chlorine-passivated Si(100)-2×1 surface with a single Cl on every dimer atom, surface Cl atom (bonded to Si of the adsorbate; 1.7 Å above the adsorbate-free surface's top heavy atom) beside reacted SiH2 (turned into ClH2Si (with Cl from the slab, on Si)), coverage 0.85 per nm² | r2SCAN on r2SCAN+rVV10 geometries (remark: other products may be lower) | atoms-in-molecules (AIM) charge on Cl in the ground state: -0.75 e | q_Bader(Cl) with the core hole (hole charge included): 0.02 e